Simulation summary

At the r2SCAN+rVV10 level, the (11-1) surface of Hf4O [P2/m] shows a specific surface energy of 2.15 J m-2.
At the r²SCAN level, ScIn(PO4)2 (10-1) [C2/m] shows a specific surface energy of 0.92 J m-2.
According to r²SCAN, TiSnO4 (130) [Cmmm] has a specific surface energy of 1.31 J m-2.
According to r2SCAN+U, Na2Ni7O14 (01-1) [P-1] has a specific surface energy of 0.37 J m-2.
According to r2SCAN+rVV10, Li2BaAu3 (10-10) [P6/mmm] has a specific surface energy of 0.75 J m-2.
According to r²SCAN, CdZn7Te8O32 (001) [C2] has a specific surface energy of 0.93 J m-2.
According to r2SCAN+rVV10, the (130) surface of Sb2TeSe5 [Cmcm] has a specific surface energy of 0.18 J m-2.
At the r²SCAN level, FeB-type YNi (211) (spin-restricted) shows a specific surface energy of 1.30 J m-2.